Q: What does DFT-HSE06 give for CaSn2Te3 (P-3m1)?
A: The optical absorption threshold at 10 per micron is 1.731 eV, the 589 nm reflectivity is 50.25 %, the real part of the complex refractive index at 589 nm is 5.594, the extinction coefficient κ (λ = 589 nm) is 1.223, the real part of the complex refractive index at 193 nm is 0.930 and the extinction coefficient κ (λ = 193 nm) is 1.645.

Task: estimate the DFT-r2SCAN result for TaPt8 (I4/mmm).
Answer: formation energy -0.44 eV atom⁻¹

Q: What does DFT-PBEsol give for NaCaIrH6 (P4/nmm) (-0.8% biaxial strain in the (001) plane)?
A: The cell volume per atom is 10.2 Å³/atom.

Task: estimate the DFT-r2SCAN result for Pd7Al3 (C2/m).
Answer: a-axis length 13.59 Å, lattice parameter b 4.054 Å, length of lattice vector c 5.415 Å, density 9.507 g/cm^3, mean nearest-neighbour distance 2.536 Å and lattice parameter β (conventional cell) 104.8 deg

Task: estimate the MS-B86bl result for Pt8Cu3AgGa4 (Immm) (under 10 GPa).
Answer: D(E) averaged from about 0.4 eV below to about 0.4 eV above EF 0.254 states/eV per atom

Q: What does DFT-HSE06 give for AgScF4 (P4/mmm)?
A: The electron band mass is 0.63 m0.

Q: What does DFT-PBEsol give for Co2Pt2Cu3 (C2/m)?
A: The lowest ω_opt(Γ) (< 0 if imaginary) is 96.52 cm⁻¹.

Q: What does vdW-DF-C09 give for Sn3PtS7Te (R3m) (remark: doubtful: it includes the strain energy of another functional's geometry)?
A: The formation energy is -0.51 eV atom⁻¹.